Computed values

[LAK on r²SCAN geometries] glassy InGaZnO4, In atom (bonded to 6 O; 3.51 Å from the defect) at an O vacancy (charge +2; the missing O was bonded to 2 Ga and 1 Zn; nearest metals Ga at 2.3 Å, Zn at 2.6 Å, Ga at 3.0 Å, Ga at 3.4 Å and Zn at 3.4 Å) (remark: such values missed their lab check, which had only other elements; a learned potential made the glass): ¹¹⁵In NQCC (C_Q) = 187 MHz